First-principles data

the reaction Rh(EtCp)(chd)* → Rh(chd)* + (EtCp)* on Rh(100) (chd: 1,3-cyclohexadiene) was studied in harmonic transition-state theory on RPBE//rev-vdW-DF2 (remark: the path may rise further; only an estimate, as no saddle converged; the reactant is unbound in this method, so this means little), where its log10 of the forward rate constant in s⁻¹ (200 °C) equals 9.8, its log10 of the forward rate constant in s⁻¹ (300 °C) equals 10.3 and its log10 of the forward rate constant in s⁻¹ (400 °C) equals 10.6.

Rh on Al's site in Al2SbAs (P-4m2) (an ordered alloy) was studied in r2SCAN+rVV10 with HSE06 band edges (remark: a charge may not be stable), where its highest stable charge equals 2 e.